Mo(110) with a terrace F coverage of 8.0 nm⁻², etch step *MoF5 + *F → MoF6(g) (the Mo is an adatom, and takes F from the terrace), 1.12 nm² cell | rev-vdW-DF2//r2SCAN+rVV10 (remark: not checked against measurements; a higher saddle may lie on the way; a lower path may exist; the saddle may be that of another motion) | activation energy 1.16 eV | overall activation energy with desorption included, taken as the largest climb from any state to a later one 3.82 eV
ordered Hf<sub>0.5</sub>Zr<sub>0.5</sub>O<sub>2</sub> (space group P-1, triclinic), rhenium dopant on a zirconium site (Re<sub>Zr</sub>), an ordered alloy | HSE06 (remark: spin-orbit coupling matters here, and is left out; less sure for a partly filled d or f shell; the host's gap may be too narrow) | (2+/3+) thermodynamic transition level above the valence band edge 1.32 eV | (2+/3+) thermodynamic transition level below the conduction band edge 4.13 eV | (1+/2+) thermodynamic transition level above the valence band edge 1.92 eV | (1+/2+) thermodynamic transition level below the conduction band edge 3.53 eV | (0/1+) thermodynamic transition level above the valence band edge 2.97 eV | donor ionization energy (0/1+) 2.47 eV
α-cristobalite SiO<sub>2</sub>(101) surface with 2.4 OSi(CH3)3 and 2.4 OH groups per nm², C atom (in a molecule with no bond to the surface; bonded to 3 H and C; one of 2 alike) of intact adsorbed ZnEt2, coverage 0.61 per nm² | PBEsol ΔSCF on r2SCAN+rVV10 geometries (remark: its lab check passed, but had no case like this; one of several forms of this termination) | C 1s binding energy (referenced to the vacuum level of the adsorbate-free surface, calibrated to one measured line) 288.99 eV
tetragonal SrTiO<sub>3</sub> (space group I4/mcm, tetragonal), cobalt dopant on a titanium site (Co<sub>Ti</sub>), charge -1, spin 2, about C1 symmetry, nucleus: Ti with 6 O at 1.87 to 2.04 Å, 3.88 Å from the atom with the most spin | HSE06 (remark: the ground state is unsure; some of the distortion may be the host's own) | spin-up minus spin-down electron count in the atom's Voronoi cell 0.012 electrons | s-projected spin magnetization within the atom's PAW sphere 0.002 electrons | spin-up minus spin-down p occupation in the atom's PAW sphere 0.003 electrons | integrated d spin density inside the atomic PAW sphere 0.012 electrons
the aqueous cleavage of the Si-N bond of SiF3-N(CH3)2 (a cluster model of SiCN) by acid hydrolysis with H3O⁺, 3 further explicit waters, etchant at 1 mol/L, associative path | PBE0-D3(BJ)/SMD//B3LYP-D4 (remark: this method missed its lab check; ωB97M-V's Si-N barriers are far below those from measured etch rates) | overall free-energy barrier ΔG‡ (25 °C, largest climb from the reactants or any earlier minimum, even an off-pathway one) 49.5 kJ mol⁻¹ | log10(k<sub>Eyring</sub>/s⁻¹) per bond at 25 °C with 1 mol/L etchant 4.1
H-terminated Si(111) (one H per top-layer Si atom), F atom (in C2H2F3O2; bonded to C; one of 3 alike) of reacted CF3COOH (turned into C2H2F3O2 (with H from the slab, on Si)), coverage 0.87 per nm² | r2SCAN ΔSCF on r2SCAN+rVV10 geometries (remark: other products may be lower) | F 1s binding energy (referenced to the vacuum level of the adsorbate-free surface, calibrated to one measured line) 692.82 eV
am-InGaZnO<sub>4</sub> with a surface OH concentration of 6.9 per nm², N atom (bonded to 2 C and Ga, and to Ga of the surface) of intact adsorbed Ga(NMe2)3, coverage 0.86 per nm² | HSE06 ΔSCF on r2SCAN+rVV10 geometries (remark: not checked against measurements; one small patch, and a learned potential made the glass; the surface is metastable, as it has a lower form; a bond of the surface opens) | core-level N 1s binding-energy shift (relative to N bonded to 2 C and Ga in gaseous Ga(NMe2)3) 0.64 eV
a-In–Ga–Zn–O with cation ratio In:Ga:Zn = 5:1:6, O atom (bonded to 2 In and 2 Zn; 2.98 Å from the defect) at an O vacancy holding two H (charge +2; as one H on metal and a hydroxyl; the missing O was bonded to 4 Zn; nearest metals Zn at 1.9 Å, Zn at 1.9 Å, Zn at 2.0 Å, Zn at 2.0 Å and Ga at 3.6 Å) | r²SCAN (remark: such values missed their lab check; a learned potential made the glass) | nuclear quadrupole coupling constant C_Q of ¹⁷O -1.81 MHz | quadrupolar asymmetry parameter η<sub>Q</sub> 0.25
O vacancy near the HfO<sub>2</sub>/In-terminated InP(001) interface, 3.3 Å into the amorphous HfO2 from interface 1, the upper cation-terminated (001) face of InP against HfO2, at a site bonded to 4 Hf | TASK (remark: one site in one model; one charge is only metastable; the same calculation in HSE06 missed its lab check) | trap energy E<sub>T</sub> − E<sub>V</sub> for the +1/0 transition, with respect to the InP valence band 2.07 eV
tetragonal (P42/nmc) HfO<sub>2</sub> co-doped with 6.25 at.% Y and 6.25 at.% P (cation basis), stress-free, one quasi-random Hf28Y2P2O64 cell | LDA (remark: not checked against measurements; the tetragonal cell is distorted, and is tetragonal only on average) | shortest cell edge in the pseudocubic setting 5.015 angstrom | median of the three pseudocubic lattice parameters 5.050 angstrom | longest pseudocubic lattice constant 5.114 angstrom
Si2H6 adsorbed on Si-terminated MnP-type RhSi(011) (axes b < a < c) precovered with 4.4 CH2CHCH2 per nm², 1.58 nm² cell | r2SCAN+rVV10//rev-vdW-DF2 (remark: the same calculation in rev-vdW-DF2 missed its lab check on clean surfaces; an adsorbed state may be short-lived) | binding energy to the surface (negative if bound) -0.37 eV
rutile SnO<sub>2</sub> (space group P4<sub>2</sub>/mnm, tetragonal), arsenic dopant on an oxygen site (As<sub>O</sub>), charge +5, As relaxed off the site, like an interstitial beside a vacancy, no free-carrier scattering, 1e20 defects/cm³, 300 K, relaxation-time approximation | r2SCAN + T-matrix and Boltzmann transport (remark: this method missed its lab check on dopants that give free carriers; the defect's scattering is probably a little low; its structure depends on the supercell's size) | phonon frequency at 50% cumulative lattice thermal conductivity 1.8 THz | phonon mean free path (MFP) at which cumulative κ reaches 50% of the total 63 nm